DFT results

Q: What does r2SCAN + Landauer transport give for interstitial N at the Σ5 (310)[001] symmetric tilt grain boundary in L12 Al3Sc (1.89 solute atoms per nm²) (remark: this method missed its lab check on pure metals' clean boundaries; may not be converged)?
A: The added area-specific resistance vs. the undoped boundary is 0.47 fΩ m², the Sharvin-corrected specific resistance is 2.26 fΩ m², the mean reflection coefficient for electrons is 56.6 % and the Landauer conductance per unit area is 0.2507 ×10¹⁵ S/m².

Task: estimate the r²SCAN result for an isolated 1.06 nm thick (110) slab of IrAl (Pm-3m, cubic) (5 atomic layers, with 7.9 H atoms/nm² adsorbed in an ordered layer on the top face, 300 K, current along [001]) (remark: not checked against measurements).
Answer: ballistic conductance per width G/W at -0.2 eV relative to the Fermi level 9.62 G₀/nm, ballistic conductance per width G/W at -0.1 eV relative to the Fermi level 9.06 G₀/nm, ballistic conductance per width G/W at +0.1 eV relative to the Fermi level 8.16 G₀/nm and ballistic conductance per width G/W at +0.2 eV relative to the Fermi level 7.93 G₀/nm

Task: estimate the HSE result for an iron dopant on a zirconium site (FeZr) in baddeleyite (ZrO2) (charge +1, spin 5/2, about C1 symmetry, nucleus: O with 1 Fe at 1.87 Å and 2 Zr at 2.11 Å, 1.87 Å from the atom with the most spin).
Answer: Fermi contact hyperfine coupling a_iso of ¹⁷O -2.95 MHz, anisotropic ¹⁷O hyperfine coupling constant b (A∥ = a + 2b) 3.63 MHz, CQ(¹⁷O) -5.47 MHz, asymmetry of the EFG tensor 0.12, Voronoi spin population of the atom -0.013 electrons and l = 0 projected spin population in the atom's PAW sphere 0.001 electrons

Q: What does LAK on r2SCAN geometries give for a Ga atom (bonded to 4 O; 2.51 Å from the defect) at interstitial H (charge -1; as a hydroxyl; nearest metals Ga at 2.4 Å, Ga at 2.5 Å, Zn at 2.5 Å, Ga at 2.8 Å and In at 2.8 Å) in a-InGaZnO4 model prepared by cooling at 3 K/ps (remark: such values missed their lab check; a learned potential made the glass; the structure isn't a minimum in HSE06; metals trap two of the electrons, and in HSE06 such forms are almost never as stable as charge +1; includes a lasting rearrangement of the glass; the sign means little, as η is near 1)?
A: The ⁷¹Ga NMR quadrupolar coupling parameter C_Q is -12.9 MHz.

Q: What does PBEsol ΔSCF on r2SCAN+rVV10 geometries give for a surface Ti atom (bonded to 5 N, and to Cl of the adsorbate; 0.1 Å below the adsorbate-free surface's top heavy atom; one of 3 alike) beside intact adsorbed AlCl3 on clean TiN(100) (coverage 0.86 per nm²) (remark: its lab check passed, but had no case like this; its calibration, in a metal, may not carry over)?
A: The Ti 2p3/2 binding energy (referenced to the Fermi level, calibrated to one measured line) is 454.80 eV.

Q: What does r2SCAN+rVV10//rev-vdW-DF2 give for bond scission in MoN(CO)2* to give MoN(CO)* and CO* on a β-Mo2N(001) slab terminated by Mo and N atoms (remark: this method puts whole depositions too far uphill)?
A: The surface reaction energy ΔE, each adsorbate in its own cell is 0.39 eV.

Task: estimate the r²SCAN result for As substituting for C at the (110) antiphase boundary in SiC (F-43m, cubic) (after sliding sideways from the ideal structure, charge +1) (remark: not checked against measurements; the reference site may not be converged).
Answer: segregation energy at the site closest to the fault plane (negative = bound) -1.490 eV

Task: estimate the ωB97M-V//ωB97X-D3(BJ) result for rearranged SbS2⁺ → SbS⁺ + S (gas phase) (remark: not checked against measurements).
Answer: fragmentation energy at 0 K 2.81 eV

Task: estimate the r2SCAN-D4//ωB97X-D3(BJ) result for the gas-phase dissociative electron attachment e⁻ + ZrCp → Zr + Cp⁻ (remark: not checked against measurements; a ground state's spin is unsure; an atom's spin-orbit lowering may be too small).
Answer: thermochemical threshold Eth(0 K) 2.60 eV

Task: estimate the LAK on r2SCAN geometries result for an O atom (bonded to 1 In and 3 Zn at 1.94 to 2.08 Å) in amorphous indium gallium zinc oxide with an atomic ratio of In:Ga:Zn = 5:1:6 (defect-free, quenched sample 3) (remark: such values missed their lab check; a learned potential made the glass).
Answer: C_Q (e²qQ/h) of ¹⁷O -1.85 MHz

Q: What does transition-state theory on optB88-vdW//r2SCAN+rVV10 give for H2 adsorbed on clean copper (100) surface (1.01 nm² cell, gas at 10 Pa) (remark: not checked against measurements)?
A: The log₁₀ of the equilibrium fractional surface coverage of the undissociated molecule at 250 °C, reactions excluded is -10.3.

Q: What does r2SCAN+rVV10 give for adsorbed F2 on unpassivated Si(100) with a p(2×2) buckled-dimer reconstruction (coverage 0.85 per nm², reacted: split into 2 × F (on Si), 1 F-F bond opened)?
A: The shortest bond length between an F atom of the adsorbate and an Si atom of the surface is 1.61 Å.

Task: estimate the r2SCAN-D4//PBE0-D3(BJ) result for the gas-phase reaction Ir(thd)(CO)2 → Ir(thd)(CO) + CO (thd: 2,2,6,6-tetramethyl-3,5-heptanedionato) (remark: not checked against measurements).
Answer: ΔH_diss(298 K) of the bond 311.2 kJ mol⁻¹

Q: What does RPBE give for (22-45)[1-100] symmetric tilt grain boundary in hcp Ru (remark: not checked against measurements)?
A: The separation work is 4.13 J m⁻².

Q: What does HSE06+rVV10 on r2SCAN+rVV10 geometries give for single Ti atom on freestanding monolayer 1H-MoSe2 with one Mo and its six coordinating Se atoms removed (remark: not checked against measurements; may not be converged; the empty opening is metastable; a trap on the path costs more to leave; leaving the opening costs more; this method shows no barrier at that structure)?
A: The permeation barrier across the sheet, referenced to the landing site is -0.03 eV.

Q: What does r2SCAN+rVV10 give for a slab model of the orthorhombic Pca21 HfO2 (010) surface (free-standing, 6 cation layers) (polar axis c, with 4 H2O taken up on each face per 26 Å² cell) (remark: the same calculation in HSE06 missed its lab check; some molecules are loosely bound and turn easily; sensitive to the arrangement of H; the k-mesh can miss a band edge)?
A: The ionization energy (IE) from the bulk VBM to the mean vacuum level of the two faces is 7.85 eV.

Q: What does r2SCAN-D4//ωB97X-D3(BJ) give for the gas-phase dissociative ionization e⁻ + GaMe2(NMe2) → GaMe(NMe2) + CH3⁺ + 2 e⁻ (remark: not checked against measurements)?
A: The thermochemical threshold Eth(0 K) is 13.17 eV.

Task: estimate the rev-vdW-DF2 result for the H2O adsorbate on an ε-TaN(10-11) slab with N termination.
Answer: closest O(ads)–Ta(surf) contact 2.25 Å and d_max(O-H) within the adsorbate 0.99 Å

Task: estimate the LDA result for La-doped wurtzite Al0.75Sc0.25N with La on 8.33% of cation sites ((0001) film at 0% biaxial strain, one quasi-random Al32Sc12La4N48 cell, single domain) (remark: the same calculation in r2SCAN+rVV10 missed its lab check).
Answer: effective piezoelectric coefficient d33,f of a clamped film along the film normal 11.50 pm/V

Task: estimate the scalar-relativistic r2SCAN result for a two-atom system of uncharged Rb and Pb in free space (lowest electronic state found, spin-unrestricted).
Answer: ⟨S^2⟩ at 0.35 Å separation 0.75, ⟨S^2⟩ at 0.4 Å separation 3.76, ⟨S^2⟩ at 0.45 Å separation 8.76, ⟨S^2⟩ at 0.5 Å separation 8.76, ⟨S^2⟩ at 0.6 Å separation 8.76 and ⟨S^2⟩ at 0.7 Å separation 0.78

Task: estimate the LDA result for monoclinic (P21/c) ZrO2 with Y on 6.25% of the cation sites and Ta on 6.25% of the cation sites (clamped to the polar phase's (001) plane at +2% biaxial strain, in its own lowest orientation, one quasi-random Zr28Y2Ta2O64 cell) (remark: not checked against measurements).
Answer: mean static dielectric constant at fixed strain 19.6, static permittivity normal to the film at fixed strain, with its long axis in the film's plane and its twofold axis in the film's plane 22.3, average high-frequency dielectric constant ε∞ 5.26, lowest principal clamped static permittivity ε^S 16.4, intermediate principal static κ at fixed strain 20.0 and largest eigenvalue of the static dielectric tensor at fixed strain 22.4

Q: What does r²SCAN give for a Ga atom (with a share of the trapped electrons; neighbours O at 1.86, 1.88, 1.98 and 2.05 Å; nearest metal In at 2.70 Å; 3.07 Å from the defect) at an O vacancy holding one H (charge -1; as H on metal; the missing O was bonded to 4 In; nearest metals In at 2.1 Å, In at 2.3 Å, In at 2.3 Å, In at 2.6 Å and Ga at 3.1 Å) in amorphous indium-gallium oxide (1:1 In:Ga) (remark: such values missed their lab check; a learned potential made the glass; it may ionize in a larger cell; metals trap two of the electrons, and in HSE06 such forms are almost never as stable as charge +1; the sign means little, as η is near 1)?
A: The ⁷¹Ga NMR quadrupolar coupling parameter C_Q is -17.5 MHz and the asymmetry ηQ of the quadrupole coupling tensor is 0.93.

Q: What does transition-state theory on rev-vdW-DF2//r2SCAN+rVV10 give for MoCl5 adsorbed on a full inhibitor layer of (dimethylamino)trimethylsilane (bound by SiMe3(NMe2) → SiC5H14N* + ½ H2; 1.8 per nm²), less one molecule per cell, on clean platinum (111) surface (1.67 nm² cell, gas at 10 Pa) (remark: not checked against measurements; its electronic state is in doubt; with estimated vibrations)?
A: The log₁₀ of the equilibrium fractional surface coverage of the undissociated molecule at 400 °C, reactions excluded is 0.0.

Task: estimate the LAK ΔSCF on r2SCAN geometries result for a Zn atom (with a share of the trapped electrons; neighbours O at 1.99, 1.99 and 2.17 Å; nearest metal Ga at 2.51 Å; 1.54 Å from the defect) at an O vacancy (charge 0; the missing O was bonded to 1 Ga and 2 Zn; nearest metals Zn at 1.5 Å, Ga at 1.6 Å, Zn at 1.8 Å, Zn at 3.4 Å and In at 3.6 Å) in amorphous indium gallium zinc oxide with an atomic ratio of In:Ga:Zn = 1:1:4 (remark: not checked against measurements; a learned potential made the glass).
Answer: ΔEB(Zn 2p) with respect to the pristine-film Zn average 0.16 eV